Relaxed structures from a DFT study of one Ar atom in amorphous Ta3N5

They can include metastable forms, forms that only their symmetry keeps from distorting, and reference structures, such as a clean host or a free molecule. Many lattices were held, and may come from another functional. Learned potentials proposed many of the starting structures, and made any amorphous part.

A cell of the film with one added Ar (1 Ar, 70 N and 42 Ta atoms), relaxed in r2SCAN+rVV10:
113
Lattice="11.1977 0.3115 -0.0733 0.3127 11.1717 0.2316 -0.0742 0.232 11.2453" pbc="T T T"
N 9.391 9.871 0.232
N 0.691 2.259 0.268
N 5.799 2.562 0.348
N 4.395 10.349 0.309
N 7.225 5.184 0.438
Ta 4.079 8.369 0.362
Ta 7.928 0.277 0.7
Ta 3.22 5.096 0.812
N 6.846 10.088 0.907
N 10.511 7.1 0.992
Ta 11.41 10.697 1.139
N 7.979 7.496 1.219
Ta 10.267 2.727 1.336
N 1.698 6.093 1.63
N 9.827 0.764 1.735
N 8.219 2.501 1.701
N 4.283 6.596 1.681
N 3.426 3.49 1.762
Ta 6.27 6.441 1.771
Ta 2.084 1.978 2.046
N 1.745 11.162 2.045
Ta 9.357 8.521 2.067
Ta 5.287 2.61 2.248
Ta 5.36 10.581 2.184
N 3.909 1.013 2.265
N 0.383 8.814 2.321
N 6.577 0.806 2.449
N 3.805 9.093 2.402
N 6.007 4.475 2.681
N 0.149 2.934 2.831
Ar 8.985 4.993 2.837
Ta 0.6 6.739 2.993
N 8.729 10.128 3.132
Ta 8.32 1.176 3.313
Ta 2.134 9.521 3.338
N 6.147 7.549 3.444
N 9.691 7.64 3.831
N 2.208 2.142 3.938
Ta 4.14 6.962 3.883
N 2.148 7.504 4.1
N 5.394 10.467 4.254
Ta 3.725 0.88 4.41
N 5.17 2.336 4.42
N 0.351 5.434 4.404
N 7.993 2.59 4.623
Ta 6.23 4.149 4.605
Ta 0.656 3.471 4.703
N 4.381 5.259 4.733
Ta 9.573 9.565 4.782
N 2.45 10.693 4.818
N 9.701 0.427 4.915
Ta 6.159 8.913 4.995
N 0.371 9.087 5.16
N 7.621 5.412 5.314
Ta 9.677 6.048 5.486
N 4.461 8.015 5.458
N 10.11 4.113 5.591
N 8.057 9.196 5.894
Ta 0.727 10.859 5.947
Ta 9.362 2.318 6.041
N 2.092 3.887 6.041
N 0.393 1.75 6.07
Ta 1.482 7.538 6.116
N 3.459 1.154 6.368
N 5.674 3.938 6.585
Ta 3.698 4.83 6.577
N 10.927 7.312 6.673
N 6.673 0.892 6.841
Ta 5.096 2.077 6.865
N 5.738 9.346 7.024
N 2.894 6.438 7.114
Ta 2.019 2.308 7.202
Ta 7.268 5.102 7.299
N 2.392 8.849 7.27
N 8.334 3.342 7.409
N 8.895 6.137 7.371
Ta 4.349 8.03 7.533
Ta 7.357 10.196 7.562
N 9.086 0.856 7.825
N 0.45 10.397 7.821
N 5.686 6.475 8
N 3.629 3.332 8.051
Ta 9.84 7.535 8.439
Ta 7.571 1.926 8.491
N 2.472 0.255 8.656
N 8.85 9.302 8.724
N 0.8 2.695 8.829
N 5.462 1.653 8.9
Ta 1.98 9.473 9.071
Ta 10.308 10.654 9.112
N 6.791 4.182 9.319
N 4.081 9.144 9.268
N 0.18 8.318 9.417
N 6.527 10.225 9.433
N 10.516 6.175 9.74
Ta 4.642 11.059 9.745
N 8.073 7.181 9.787
Ta 4.508 3.122 9.929
Ta 6.016 6.019 9.903
Ta 1.495 1.304 10.044
Ta 0.152 4.038 10.14
N 8.094 1.649 10.373
N 4.37 5.152 10.467
N 0.617 10.864 10.512
N 3.24 1.915 10.64
Ta 7.546 9.056 10.596
N 1.626 5.107 10.67
N 2.284 8.199 10.851
Ta 0.728 6.946 10.963
N 5.777 7.749 11.099
Ta 7.499 3.504 11.202
N 9.57 4.294 11.173
Ta 8.947 6.304 11.266

A cell of the film with one added Ar (1 Ar, 70 N and 42 Ta atoms), relaxed in r2SCAN+rVV10:
113
Lattice="11.1977 0.3115 -0.0733 0.3127 11.1717 0.2316 -0.0742 0.232 11.2453" pbc="T T T"
Ta 9.174 5.984 0.131
N 5.925 3.081 0.349
N 0.96 2.861 0.374
Ta 7.976 2.858 0.382
Ta 3.162 5.182 0.701
N 10.698 7.209 0.836
Ta 3.476 8.144 0.75
N 7.546 4.972 0.918
N 6.708 10.05 1.133
Ta 11.322 11.255 1.147
N 1.476 0.553 1.227
N 8.052 7.566 1.237
Ta 8.161 11.214 1.155
N 9.741 1.661 1.305
N 1.948 6.856 1.286
N 4.535 6.546 1.35
Ta 10.633 3.636 1.749
N 3.769 3.743 1.816
Ta 9.62 8.551 1.827
Ta 2.376 2.314 1.886
Ta 5.01 10.446 2.044
N 7.361 1.752 2.066
N 0.455 9.225 2.12
N 4.083 1.117 2.172
Ta 5.445 2.749 2.208
N 9.687 5.309 2.214
N 1.157 4.274 2.455
N 3.633 9.022 2.5
Ta 0.535 6.09 2.722
Ta 7.578 5.948 2.765
N 9.179 10.506 2.821
N 6.272 4.383 2.982
Ta 9.15 1.393 3.373
Ta 1.858 9.134 3.441
N 10.573 2.735 3.487
Ta 4.328 6.855 3.643
N 6.321 7.37 3.591
N 9.722 7.791 3.607
N 2.245 2.207 3.801
N 2.024 7.184 3.907
N 5.48 10.469 4.014
Ta 3.669 0.87 4.316
N 2.414 10.692 4.543
N 5.276 2.217 4.562
N 8.044 5.301 4.593
Ta 9.672 9.61 4.566
N 4.208 5.311 4.682
N 0.298 5.51 4.675
N 8.201 2.36 4.816
Ta 0.774 3.476 4.758
Ta 6.755 3.691 4.753
Ta 6.197 8.902 4.895
N 0.415 8.979 5.04
N 4.306 8.2 5.106
N 10.271 11.545 5.15
Ta 9.696 5.802 5.572
N 8.136 9.436 5.659
Ta 1.292 7.231 5.88
N 10.274 4.034 5.981
Ta 0.967 10.718 5.953
N 0.557 1.641 6.083
N 2.11 3.851 6.153
N 3.411 1.083 6.274
Ta 9.537 2.205 6.306
N 5.871 3.954 6.501
Ta 3.84 4.955 6.558
Ta 5.047 2.02 6.74
N 10.77 7.244 6.697
N 6.444 0.672 6.892
N 2.144 8.893 6.88
N 5.987 8.919 6.909
N 2.716 6.489 7.03
Ta 4.151 8.072 7.056
N 8.492 6.156 7.247
Ta 2.001 2.262 7.31
N 8.303 3.125 7.537
N 5.3 6.292 7.528
Ta 7.402 10.059 7.522
Ta 6.87 5.162 7.707
N 8.816 0.489 7.812
N 0.403 10.6 7.837
N 3.805 3.305 7.95
Ta 9.679 7.356 8.287
Ta 7.478 1.694 8.532
N 4.032 9.559 8.479
Ta 2.005 9.624 8.705
N 2.368 0.469 8.773
N 8.744 9.055 8.799
N 5.434 1.579 8.927
N 0.816 2.727 8.909
N 11.296 8.725 9.114
Ta 10.323 10.473 9.16
N 6.727 4.201 9.444
N 6.493 10.092 9.489
N 10.367 6.227 9.699
Ta 4.626 10.99 9.653
Ta 4.516 3.104 9.864
Ar 4.995 7.659 9.939
Ta 0.191 4.114 10.116
N 7.612 6.904 10.076
Ta 1.503 1.394 10.314
N 4.228 5.051 10.437
N 2.307 8.479 10.363
N 7.817 1.54 10.502
N 1.613 5.422 10.453
Ta 7.644 8.965 10.541
N 0.339 11.128 10.544
Ta 6.174 5.48 10.741
Ta 0.823 7.19 10.67
N 3.316 2.006 10.807
N 9.602 4.203 11.098
N 9.209 10.115 11.309
N 4.214 10.207 11.384

A cell of the film (70 N and 42 Ta atoms), relaxed in r2SCAN+rVV10:
112
Lattice="11.1977 0.3115 -0.0733 0.3127 11.1717 0.2316 -0.0742 0.232 11.2453" pbc="T T T"
Ta 9.233 5.999 0.102
N 5.921 2.795 0.252
N 0.69 2.618 0.379
N 7.369 5.026 0.681
N 10.886 7.241 0.704
Ta 3.183 5.297 0.933
N 6.863 10.104 1.054
Ta 8.327 11.407 1.122
N 1.655 0.51 1.179
N 4.765 6.599 1.158
N 8.173 7.505 1.192
Ta 0.384 10.727 1.23
N 9.901 1.214 1.512
Ta 10.439 3.346 1.705
Ta 9.731 8.537 1.733
Ta 2.35 2.352 1.844
N 3.779 3.783 1.846
N 9.637 5.174 2.042
Ta 5.231 10.525 2.038
Ta 5.612 2.596 2.116
N 4.161 1.167 2.188
N 3.942 8.958 2.172
N 0.711 9.175 2.337
N 7.311 1.458 2.372
N 0.978 3.914 2.503
Ta 0.36 5.796 2.724
Ta 7.543 5.826 2.69
N 2.374 6.537 2.691
N 9.171 10.238 2.928
N 6.294 4.295 2.96
Ta 4.329 7.244 3.044
Ta 9.109 1.112 3.526
N 6.359 7.307 3.503
N 9.968 7.652 3.47
N 10.331 2.687 3.564
N 2.248 2.116 3.796
Ta 1.975 8.909 3.761
N 5.507 10.463 4.027
Ta 3.751 0.92 4.314
N 8.163 5.148 4.425
N 11.282 5.585 4.466
N 2.489 10.57 4.532
N 5.283 2.226 4.586
Ta 9.752 9.299 4.571
Ta 0.691 3.276 4.669
Ta 6.911 3.531 4.726
N 4.147 8.118 4.845
Ta 6.206 8.869 4.801
N 8.223 2.101 5.095
N 0.594 8.732 5.173
N 10.363 11.262 5.195
Ta 9.652 5.618 5.625
N 8.083 9.276 5.569
N 0.564 1.58 6.029
Ta 1.013 10.693 6.029
N 2.455 6.656 6.086
N 1.869 3.904 6.225
N 10.185 3.935 6.23
N 3.415 1.17 6.268
N 6.059 3.981 6.411
Ta 9.535 2.079 6.565
N 10.343 7.265 6.647
N 6.321 0.657 6.803
Ta 5.025 2.165 6.757
N 5.797 9.035 6.769
Ta 4.065 8.173 6.911
Ta 1.01 7.554 6.978
N 8.091 6.136 7.132
N 2.259 9.177 7.141
Ta 1.973 2.274 7.298
Ta 2.862 5.287 7.394
Ta 7.403 10.09 7.377
Ta 6.396 5.399 7.616
N 4.697 6.407 7.592
N 0.426 10.684 7.913
N 9.084 11.416 7.909
N 8.407 2.85 7.99
N 3.701 3.428 7.994
Ta 9.247 7.191 8.325
N 1.601 6.134 8.528
Ta 7.398 1.365 8.627
N 8.695 9.031 8.75
N 2.504 0.556 8.761
N 5.393 1.778 8.847
N 0.806 2.688 8.934
N 11.364 8.692 8.854
N 4.043 9.375 8.908
Ta 2.034 9.838 9.053
Ta 10.287 10.373 9.166
N 6.453 4.593 9.385
N 6.701 10.423 9.374
Ta 4.779 11.08 9.534
N 10.346 6.139 9.609
Ta 4.481 3.333 9.935
N 7.846 6.937 9.931
Ta 0.162 4.075 10.144
Ta 0.84 7.059 10.317
Ta 1.573 1.412 10.356
N 7.866 1.616 10.543
N 4.173 5.263 10.45
N 5.723 8.157 10.494
Ta 7.538 8.972 10.541
N 0.646 10.837 10.49
Ta 7.581 3.625 10.66
N 2.286 8.32 10.671
Ta 5.923 6.222 10.802
N 3.188 2.352 10.892
N 9.508 4.12 10.977
N 1.445 5.296 11.102
Ta 4.052 8.702 11.349
N 9.382 10.131 11.276
N 4.329 10.685 11.35

A cell of the film (70 N and 42 Ta atoms), relaxed in r2SCAN+rVV10:
112
Lattice="11.1977 0.3115 -0.0733 0.3127 11.1717 0.2316 -0.0742 0.232 11.2453" pbc="T T T"
Ta 9.118 6.054 0.142
N 4.821 6.897 0.243
N 9.417 9.931 0.168
N 5.875 2.667 0.262
N 4.318 10.166 0.278
N 0.818 2.801 0.397
Ta 3.376 5.244 0.432
N 7.191 5.191 0.577
Ta 3.564 8.325 0.613
Ta 7.927 0.386 0.775
N 10.79 7.078 1.013
N 6.844 10.148 1.03
Ta 11.377 11.081 1.092
N 1.473 0.529 1.199
N 8.113 7.598 1.269
N 9.774 1.287 1.455
N 2.312 6.704 1.452
N 3.738 3.804 1.634
Ta 2.356 2.371 1.819
Ta 10.444 3.578 1.78
Ta 5.547 2.586 2.118
Ta 9.65 8.548 2.059
Ta 5.216 10.436 2.109
N 4.108 1.095 2.191
N 9.309 5.127 2.185
N 0.472 9.119 2.211
N 7.226 1.448 2.333
N 0.961 4.184 2.513
N 3.761 8.951 2.504
Ta 7.456 5.929 2.683
Ta 0.745 6.129 2.789
N 6.312 4.281 2.876
N 9.095 10.271 3.057
Ta 9.03 1.209 3.417
N 10.456 2.65 3.486
N 6.204 7.385 3.468
Ta 1.95 9.181 3.454
N 9.75 7.626 3.749
N 2.243 2.207 3.751
Ta 4.22 6.895 3.823
N 2.086 7.254 4.009
N 5.499 10.426 4.101
Ta 3.652 0.913 4.283
N 5.226 2.198 4.647
Ta 0.668 3.46 4.647
N 4.113 5.186 4.58
N 2.435 10.698 4.576
Ta 6.733 3.748 4.727
N 7.887 5.391 4.662
N 0.406 5.539 4.696
N 8.15 2.384 4.792
Ta 9.668 9.524 4.781
Ta 6.191 8.86 4.92
N 0.477 8.984 5.075
N 4.402 7.965 5.345
N 10.186 11.479 5.264
Ta 9.69 5.963 5.482
N 8.067 9.196 5.794
N 10.229 4.124 5.853
Ta 1.35 7.288 6.005
Ta 0.942 10.755 5.958
N 0.494 1.632 6.065
N 2.04 3.742 6.087
Ta 9.533 2.292 6.213
N 3.403 1.014 6.306
Ta 3.661 4.762 6.416
N 5.743 4.064 6.473
Ta 5.036 1.977 6.708
N 10.762 7.356 6.689
N 6.537 0.687 6.866
N 5.737 9.168 6.926
N 2.29 8.805 7.045
N 2.836 6.362 7.066
N 8.618 6.178 7.235
Ta 2.013 2.198 7.306
N 8.218 3.224 7.42
Ta 4.234 7.957 7.425
Ta 6.992 5.151 7.569
Ta 7.3 10.045 7.555
N 9.023 0.712 7.772
N 0.46 10.493 7.811
N 3.738 3.212 7.919
N 5.648 6.518 8.154
Ta 7.541 1.736 8.441
Ta 9.669 7.454 8.397
N 2.429 0.35 8.806
N 8.792 9.225 8.761
Ta 1.954 9.563 8.843
N 5.454 1.502 8.906
N 0.818 2.723 8.916
N 4.005 9.131 9.026
N 11.316 8.672 9.148
Ta 10.306 10.553 9.107
N 6.868 4.323 9.326
N 6.5 10.046 9.497
Ta 4.652 10.878 9.722
N 10.42 6.261 9.78
Ta 4.523 2.968 9.861
N 7.89 7.187 9.97
Ta 0.186 4.1 10.145
N 4.452 4.944 10.195
Ta 5.939 6.218 10.222
Ta 1.477 1.372 10.307
N 7.952 1.69 10.411
N 1.68 5.398 10.492
N 0.377 11.112 10.462
N 1.95 8.739 10.734
Ta 7.738 9.133 10.724
N 3.239 2.039 10.837
Ta 0.782 7.158 10.787
Ta 7.561 3.671 10.927
N 9.521 4.224 11.055

A cell of the film with one added Ar (1 Ar, 70 N and 42 Ta atoms), relaxed in r2SCAN+rVV10:
113
Lattice="10.7247 0.0103 0.0659 0.0108 11.0006 0.3169 0.0662 0.3231 11.3096" pbc="T T T"
Ta 2.794 0.877 0.091
N 9.684 0.668 0.207
N 4.438 2.262 0.156
Ta 3.332 7.827 0.294
N 6.292 0.366 0.443
N 1.337 8.019 0.365
Ta 7.377 3.984 0.492
Ta 7.164 7.02 0.714
Ta 1.494 5.842 0.877
N 10.227 6.128 0.927
N 5.434 7.964 0.902
N 5.985 5.324 0.991
N 3.025 4.31 1.149
Ta 8.059 10.625 1.258
N 3.915 9.757 1.471
N 1.442 10.786 1.528
Ta 5.201 1.424 1.819
N 0.445 2.261 1.857
N 3.12 6.719 1.852
N 9.835 9.473 1.88
N 8.525 3.901 2.078
N 3.175 1.438 2.189
Ta 4.489 5.343 2.245
N 8.182 6.779 2.33
Ta 10.466 0.537 2.463
N 8.26 0.824 2.558
N 6.109 2.925 2.618
N 0.955 4.863 2.559
Ta 2.106 3.193 2.653
N 7.205 9.335 2.668
Ta 9.767 5.355 2.811
Ta 5.232 8.738 2.84
Ta 8.996 8.333 3.204
Ta 2.751 10.465 3.2
N 5.215 6.767 3.411
N 5.288 10.895 3.532
Ta 8.313 2.674 3.637
N 3.844 4.113 3.718
N 0.874 10.397 3.965
N 10.161 6.916 4.085
N 3.611 8.893 4.17
Ta 7.038 10.791 4.347
N 9.883 1.315 4.411
N 9.713 3.946 4.389
N 1.822 2.819 4.593
Ta 5.587 3.423 4.571
N 3.187 0.28 4.738
N 7.252 4.366 4.814
N 8.71 9.537 4.819
N 6.955 1.739 4.887
N 2.469 6.316 5.033
N 6.003 8.559 5.123
Ta 4.358 7.011 5.182
Ta 0.065 2.699 5.594
Ta 0.687 6.777 5.576
Ta 2.78 4.391 5.721
Ta 10.441 10.395 5.671
N 4.89 5.25 5.885
Ta 4.489 9.857 5.909
N 4.282 2.83 6.121
Ta 8.665 4.773 6.104
N 0.567 8.677 6.106
Ta 2.816 1.396 6.206
N 0.317 4.827 6.169
Ta 7.594 8.638 6.402
N 6.461 10.608 6.376
N 8.446 6.829 6.484
N 0.645 0.676 6.618
N 8.933 2.848 6.758
Ta 7.426 1.169 6.914
N 3.954 8.144 6.912
N 1.68 2.976 7.044
N 9.163 9.78 7.355
Ta 5.217 4.063 7.542
N 3.813 11.057 7.53
N 1.012 6.7 7.746
N 6.297 2.344 7.819
N 7.204 4.71 7.809
N 2.971 5.095 7.763
Ta 0.932 4.49 8.126
Ta 10.767 8.55 8.18
N 7.133 8.364 8.292
N 9.583 5.003 8.43
Ta 2.846 7.195 8.378
N 8.752 1.004 8.46
Ta 7.993 6.552 8.45
Ta 10.727 0.792 8.567
Ta 8.544 3.231 8.839
N 1.849 8.878 8.751
N 10.653 2.694 9.123
Ar 5.423 6.449 9.161
Ta 3.146 10.35 9.169
N 4.593 3.621 9.282
N 9.541 7.493 9.306
Ta 8.144 9.893 9.258
N 6.544 11.008 9.421
Ta 5.669 1.903 9.789
N 10.218 9.998 9.757
N 4.304 8.946 9.906
N 4.194 0.496 10.112
N 1.623 11.277 10.165
N 1.117 5.116 10.328
N 7.187 2.935 10.405
Ta 9.988 5.864 10.444
N 3.151 6.499 10.43
Ta 3.181 4.233 10.553
N 7.838 6.033 10.638
N 1.942 2.75 10.691
N 9.297 3.995 10.889
Ta 5.603 10.015 11.039
Ta 10.665 2.689 11.236
N 7.658 9.287 11.162
Ta 0.467 9.98 11.524

A cell of the film with one added Ar (1 Ar, 70 N and 42 Ta atoms), relaxed in r2SCAN+rVV10:
113
Lattice="10.7247 0.0103 0.0659 0.0108 11.0006 0.3169 0.0662 0.3231 11.3096" pbc="T T T"
Ta 2.592 0.753 0.15
N 5.264 2.746 0.202
N 9.68 0.579 0.252
N 1.345 8.021 0.258
Ta 7.208 3.815 0.357
Ta 3.341 7.9 0.415
Ta 7.108 7.063 0.527
N 6.26 0.27 0.57
Ta 1.496 5.781 0.577
N 5.733 5.274 0.689
N 10.211 6.187 0.792
N 5.434 8 0.91
N 3.122 4.309 0.989
Ta 8.061 10.614 1.29
N 3.805 9.682 1.542
N 1.358 10.691 1.676
Ta 5.249 1.525 1.807
N 3.089 6.639 1.811
N 9.754 9.368 1.919
N 8.346 3.867 2.002
N 3.285 1.434 2.056
N 0.194 2.191 2.093
N 8.051 6.727 2.122
N 0.865 4.79 2.284
Ta 4.467 5.347 2.316
Ta 2.037 3.191 2.351
Ta 10.404 0.457 2.597
N 8.22 0.8 2.592
Ta 9.651 5.283 2.59
N 7.175 9.308 2.67
N 6.093 2.917 2.8
Ta 5.239 8.756 2.856
Ar 1.226 8.014 3.069
Ta 8.8 8.266 3.181
Ta 2.818 10.547 3.291
N 5.171 6.798 3.42
N 5.285 10.906 3.526
Ta 8.192 2.677 3.623
N 3.769 4.058 3.648
N 9.744 6.641 4.104
N 3.633 8.959 4.238
N 0.956 10.505 4.164
N 9.67 3.91 4.303
N 1.688 2.942 4.436
Ta 6.998 10.75 4.382
N 9.736 1.167 4.599
Ta 5.484 3.439 4.681
N 3.27 0.426 4.764
N 7.188 4.383 4.807
N 8.739 9.466 4.824
N 6.885 1.756 4.909
N 2.431 6.29 4.881
N 6.083 8.716 5.008
Ta 4.217 7.055 5.166
Ta 0.551 6.742 5.297
Ta 10.678 2.695 5.502
Ta 2.677 4.392 5.616
Ta 10.434 10.335 5.741
N 4.797 5.259 5.837
Ta 4.524 9.936 5.928
Ta 8.6 4.879 6.04
N 4.12 2.946 6.201
N 0.426 8.421 6.221
Ta 2.773 1.409 6.285
N 0.289 5.121 6.258
Ta 7.55 8.628 6.422
N 6.424 10.65 6.422
N 8.133 6.794 6.537
N 8.945 2.914 6.714
N 0.735 0.491 6.758
N 4.097 8.191 6.848
Ta 7.32 1.27 6.88
N 1.542 3.009 6.925
N 9.128 9.717 7.392
Ta 5.223 4.385 7.643
N 3.74 11.041 7.604
N 6.197 2.462 7.748
N 7.239 4.659 7.736
N 2.609 5.526 7.688
Ta 0.886 4.405 8.202
N 8.736 1.01 8.337
N 6.952 8.455 8.316
Ta 10.661 8.61 8.3
N 9.685 4.929 8.409
Ta 7.423 6.511 8.533
Ta 3.435 7.09 8.47
Ta 10.661 0.766 8.6
N 1.914 8.594 8.644
N 5.32 6.15 8.716
Ta 8.635 3.205 8.763
N 9.425 7.427 9.111
N 4.327 3.554 9.215
Ta 8.033 9.933 9.209
Ta 2.986 10.21 9.172
N 10.747 2.615 9.263
N 6.475 11.09 9.408
Ta 5.598 1.994 9.679
N 10.144 9.979 9.789
N 4.271 9 9.945
N 1.023 5.221 10.131
N 4.163 0.649 10.216
N 7.373 2.702 10.222
N 1.567 11.177 10.238
Ta 9.855 5.863 10.316
N 7.687 5.941 10.517
N 3.258 6.559 10.47
Ta 4.344 4.852 10.719
N 9.238 4.009 10.914
Ta 5.585 10.117 11.022
N 7.638 9.301 11.104
N 1.815 2.739 11.335
Ta 10.564 2.668 11.383
Ta 0.401 9.949 11.568

A cell of the film with one added Ar (1 Ar, 70 N and 42 Ta atoms), relaxed in r2SCAN+rVV10:
113
Lattice="10.7247 0.0103 0.0659 0.0108 11.0006 0.3169 0.0662 0.3231 11.3096" pbc="T T T"
Ta 2.792 0.787 0.239
N 9.492 0.98 0.241
N 1.528 2.224 0.32
Ta 7.337 3.889 0.348
Ta 0.526 9.545 0.279
Ta 10.302 2.627 0.385
N 6.364 0.221 0.542
Ta 1.434 5.691 0.556
N 5.626 5.044 0.712
Ta 7.053 7.062 0.677
N 10.153 6.198 0.812
N 5.286 7.834 0.944
Ta 8.243 10.448 0.905
N 3.025 4.221 1.014
N 3.855 9.751 1.405
Ta 5.32 1.401 1.704
N 8.794 3.645 1.684
N 1.342 10.687 1.745
N 2.978 6.6 1.769
N 9.797 9.398 1.887
N 3.279 1.346 2.199
N 0.784 4.624 2.17
Ta 1.91 2.952 2.328
Ta 4.379 5.35 2.315
N 7.996 6.531 2.288
N 6.422 2.849 2.44
N 8.349 0.488 2.537
N 10.716 2.075 2.466
N 7.108 9.162 2.55
Ta 9.675 5.305 2.613
Ta 10.427 0.148 2.72
Ta 5.158 8.728 2.823
Ta 8.829 8.253 3.127
Ta 8.425 2.368 3.216
Ta 2.701 10.485 3.328
N 5.091 6.774 3.486
N 5.24 10.854 3.525
N 3.936 4.009 3.655
N 10.191 6.897 3.764
N 3.525 8.907 4.204
Ta 7.045 10.651 4.225
N 9.292 3.989 4.251
N 0.904 10.283 4.268
N 1.746 2.754 4.396
Ta 5.615 3.118 4.588
N 7.135 1.763 4.689
N 2.375 6.264 4.708
N 8.722 9.362 4.739
N 3.154 0.424 4.769
N 9.767 1.123 4.805
N 5.984 8.693 5.029
Ta 0.588 6.788 5.241
Ta 4.145 7.197 5.185
Ta 10.605 2.947 5.37
Ta 2.75 4.383 5.361
N 6.62 4.425 5.398
Ta 4.543 10.109 5.864
N 10.675 5.145 6.035
N 4.233 2.967 6.09
Ta 10.503 10.483 6.083
Ta 2.7 1.516 6.222
Ta 8.47 4.917 6.214
N 0.293 8.428 6.335
N 6.443 10.777 6.256
N 8.087 6.836 6.428
Ta 7.511 8.702 6.356
N 4.118 5.645 6.503
Ta 7.766 1.161 6.683
N 1.524 3.338 6.682
N 9.133 2.955 6.777
N 4.033 8.422 6.851
N 0.821 0.529 7.043
N 3.833 0.217 7.218
N 8.833 10.167 7.221
Ta 5.418 4.342 7.449
N 6.546 2.245 7.738
N 1.81 6.234 7.762
N 7.337 4.614 7.901
Ta 0.602 4.574 8.083
Ta 0.551 7.725 8.14
N 7.008 8.51 8.246
N 9.531 5.287 8.258
Ta 3.659 7.091 8.287
N 8.838 1.05 8.479
Ta 7.445 6.615 8.521
N 5.473 6.233 8.556
N 1.971 8.739 8.749
Ta 8.569 3.164 8.823
Ar 2.559 2.513 8.947
Ta 10.713 0.901 8.961
N 4.755 3.642 9.105
Ta 3.173 10.275 9.093
N 10.664 2.822 9.196
N 9.506 7.769 9.211
Ta 8.22 9.9 9.184
Ta 5.714 1.804 9.596
N 6.637 10.957 9.596
N 4.386 8.861 9.795
N 4.2 0.458 10.075
N 0.87 5.269 10.078
Ta 9.753 6.095 10.332
N 3.309 6.385 10.349
N 1.66 11.046 10.326
N 7.173 2.786 10.405
N 9.773 10.293 10.455
N 9.115 4.162 10.599
N 7.62 6.116 10.557
Ta 4.304 4.663 10.785
N 7.542 9.117 11.147
Ta 5.523 9.978 11.096
N 4.57 2.541 11.4
Ta 3.386 8.022 11.534
N 1.407 8.178 11.52

A cell of the film with one added Ar (1 Ar, 70 N and 42 Ta atoms), relaxed in r2SCAN+rVV10:
113
Lattice="10.7247 0.0103 0.0659 0.0108 11.0006 0.3169 0.0662 0.3231 11.3096" pbc="T T T"
N 4.526 2.246 0.112
Ta 10.416 2.686 0.175
Ta 2.812 0.798 0.344
N 9.683 0.949 0.311
Ta 7.38 3.942 0.264
N 6.479 0.354 0.498
N 1.571 2.29 0.498
Ta 0.503 9.467 0.527
N 5.636 5.106 0.571
Ta 1.446 5.698 0.637
Ta 6.931 7.055 0.599
N 10.141 6.123 0.749
N 5.147 7.85 0.928
N 3.049 4.261 0.989
Ta 8.251 10.434 0.997
N 3.977 10.029 1.479
N 8.914 3.583 1.558
N 2.909 6.761 1.633
Ta 5.371 1.427 1.711
N 1.372 10.7 1.937
N 9.798 9.328 2.05
Ta 4.318 5.593 2.13
N 7.939 6.526 2.157
N 3.334 1.468 2.312
N 6.477 2.977 2.253
N 0.851 4.725 2.332
Ta 2.121 3.1 2.461
Ta 9.711 5.276 2.508
N 8.384 0.495 2.552
N 7.086 9.204 2.588
Ta 10.473 0.253 2.807
Ta 5.123 8.793 2.833
N 0.069 2.147 2.865
Ta 8.327 2.393 3.108
Ta 8.741 8.128 3.103
N 3.836 4.234 3.549
N 5.11 6.838 3.477
Ta 2.741 10.625 3.492
N 5.284 10.927 3.527
N 10.006 6.773 3.91
N 9.15 4.027 4.172
N 3.546 8.996 4.218
Ta 7.024 10.707 4.268
Ta 5.711 3.451 4.353
N 0.904 10.436 4.447
N 6.972 1.896 4.574
N 1.875 2.852 4.58
N 2.324 6.479 4.702
N 8.652 9.232 4.787
N 3.235 0.49 4.893
N 9.462 0.979 4.898
Ta 10.547 2.902 4.958
N 5.934 8.719 5.07
Ta 4.158 7.22 5.157
Ta 0.556 6.684 5.33
N 6.734 4.606 5.38
Ta 2.597 4.549 5.451
N 0.362 4.769 5.775
Ta 10.085 10.062 5.812
N 4.581 3.017 5.891
Ta 4.523 10.103 5.957
Ta 8.566 4.907 6.191
N 6.441 10.828 6.248
Ta 3.18 1.817 6.292
N 0.286 8.359 6.298
N 4.164 5.621 6.375
Ta 7.407 8.671 6.448
N 8.128 6.862 6.524
Ta 7.843 1.178 6.64
N 9.128 2.922 6.623
Ar 0.734 1.233 6.678
N 3.967 8.41 6.867
N 2.228 3.433 7.165
N 8.735 10.115 7.289
N 3.832 0.285 7.351
Ta 5.487 4.27 7.393
N 6.605 2.31 7.679
N 1.713 6.322 7.662
N 7.409 4.635 7.88
N 9.763 5.045 8.13
Ta 0.915 4.545 8.202
Ta 3.526 6.968 8.182
Ta 0.607 8.369 8.254
N 6.918 8.507 8.346
N 8.922 1.026 8.444
N 5.399 6.095 8.509
Ta 7.248 6.574 8.538
N 0.771 10.284 8.473
Ta 8.676 3.194 8.71
N 4.528 3.497 8.934
N 9.705 7.786 9.163
N 2.399 8.387 9.152
Ta 2.976 10.364 9.165
N 0.094 2.706 9.325
Ta 8.092 9.917 9.256
Ta 10.565 0.727 9.438
Ta 5.651 1.84 9.502
N 6.615 11.047 9.553
N 4.504 9.134 9.823
N 4.11 0.581 10.076
N 0.965 5.189 10.156
Ta 9.86 6.096 10.184
N 7.113 2.917 10.283
N 3.393 6.261 10.269
N 9.135 4.216 10.475
N 7.696 6.191 10.475
Ta 4.336 4.485 10.738
N 9.635 10.182 10.721
N 1.666 11.042 10.657
Ta 3.361 7.987 11.093
N 7.433 9.16 11.184
Ta 5.462 10.089 11.229
N 1.352 8.137 11.502
